Calculated properties

Formula, Case, Method, Remark, Result
"Ga2Cl6-adsorbed hydroxylated α-Al2O3 (0001) surface, 15.3 bridging OH groups/nm²", "coverage 0.73 per nm², intact", r²SCAN+rVV10, "partly dissociated, with a bond stretched by over 18%; at best metastable, as a reacted form is lower in r2SCAN+rVV10", "shortest interfacial Ga-O bond, adsorbate Ga to substrate O 2.00 Å; shortest O-H···Cl hydrogen bond length, from surface H to acceptor Cl 2.17 Å; largest Ga-Cl bond length change, adsorbed minus free molecule 3.251 Å"
"GaMe3 adsorbed on Ru(0001), with a quarter layer of O in hcp hollows (2×2)", "coverage 0.99 per nm², intact", r²SCAN+rVV10, "at best metastable, as a reacted form is lower in r2SCAN+rVV10", "shortest interfacial Ga-O bond, adsorbate Ga to substrate O 2.12 Å; shortest interfacial H-Ru bond, adsorbate H to substrate Ru 2.00 Å; largest Ga-C bond length change, adsorbed minus free molecule 0.070 Å; largest C-H bond length change, adsorbed minus free molecule 0.034 Å"
α-cristobalite SiO2(101) (4.9 single silanols per nm²) with adsorbed GaCl, "coverage 0.61 per nm², intact", r²SCAN+rVV10, -, "shortest interfacial Ga-O bond, adsorbate Ga to substrate O 2.51 Å; shortest O-H···Cl hydrogen bond length, from surface H to acceptor Cl 2.05 Å; largest Ga-Cl bond length change, adsorbed minus free molecule 0.147 Å"
GaMe3 adsorbed on bare bixbyite In2O3(111), "coverage 0.56 per nm², intact", r²SCAN+rVV10, "at best metastable, as a reacted form is lower in r2SCAN+rVV10", "shortest interfacial Ga-O bond, adsorbate Ga to substrate O 2.02 Å; largest Ga-C bond length change, adsorbed minus free molecule 0.082 Å"